Sr4CaZn (P4/mmm), -3.6% biaxial strain in the (001) plane; PBEsol; density of electronic states g(E) within roughly 0.2 eV on either side of the Fermi level: 1.066 states/eV per atom; energy relative to the unstrained structure: 9.792 meV/atom; ⟨σ∥⟩ (tension positive): -1.139 GPa